Calculated properties

We ran HSE06+D4 on neutral O_i in BCT-zinc oxide (+3% biaxial strain in the (001) plane, 32-atom supercell) and found that its calculated widest gap in the density of states around EF is 2.632 eV and its calculated energy separation between the highest filled and lowest empty states is 2.632 eV. In experiments on undoped ZnO (hexagonal), the band gap is 3.3 eV (298 K, direct, approximate). When neutral Vac_Ba (9-fold site) in orthorhombic barium disilicide (in the barium-rich limit, using a cell of 24 atoms) is calculated with MACE-MPA-0 (machine-learned potential), the defect formation enthalpy ΔHf is 3.00 eV. When Se_As in Al2PAs [R3m, rhombohedral] (in-plane biaxial strain of +1.5%, (0001) orientation (pseudocubic {111}), 1-in-7 substitution) is calculated with r2SCAN+D3(BJ), the calculated widest gap in the density of states around EF is 1.784 eV and the calculated energy separation between the highest filled and lowest empty states is 0.000 eV. We ran PBE+D3(BJ) on a (0001) film of silicon nitride (~7 Å thick, outermost N replaced by Sb) and found that its ionisation energy is 5.22 eV. When HfWV2O8 [Pmmm, orthorhombic] is calculated with LDA, the V/N is 10.6 Å^3/atom. When Ga2Al2As3P [Fmm2] is calculated with PBE, the V/N is 22.9 Å^3/atom. We ran SevenNet-l3i5 (machine-learned potential) on LiAgTaNbO6 [R3] and found that its formation energy from the elements is -2.21 eV atom⁻¹. We ran LDA on the (11-20) facet of TaNbC2 [P-6m2, hexagonal] (11.0 Å thin film) and found that its mean NN distance is 2.075 angstrom, its z_max − z_min of the slab's atomic positions is 9.637 angstrom and its minimum distance between any two atoms is 2.006 angstrom.